Calculated properties

At the r²SCAN, of the electrons alone, at long wavelengths level, ZnPt(CN)4 (P42/mcm) shows a n of 1.637 and a birefringence magnitude of 0.133. According to r²SCAN, of the electrons alone, at long wavelengths, MgAs2P2 (P2_1/c) has a n of 3.170 and a birefringence magnitude of 0.328.